Task: estimate the r2SCAN result for tetragonal BaScCo4P4 (P4/mmm).
Answer: mean Bader charge (Ba) 1.28 e, mean Bader charge (Sc) 1.62 e, mean Bader charge (Co) 0.05 e and mean Bader charge (P) -0.78 e

Q: What does r2SCAN give for SrRhIr2Ga4 (R-3m)?
A: The mean Bader charge (Sr) is 1.38 e, the mean Bader charge (Rh) is -0.52 e, the mean Bader charge (Ir) is -1.29 e and the mean Bader charge (Ga) is 0.43 e.

Q: What does r2SCAN+rVV10 give for rhombohedral CaLaBiTe (R3m)?
A: The mean Bader charge (Ca) is 1.44 e, the mean Bader charge (La) is 1.63 e, the mean Bader charge (Bi) is -1.68 e and the mean Bader charge (Te) is -1.39 e.

Task: estimate the r2SCAN result for BaPd3Zn2 (P6/mmm).
Answer: mean Bader charge (Ba) 1.27 e, mean Bader charge (Pd) -0.58 e and mean Bader charge (Zn) 0.24 e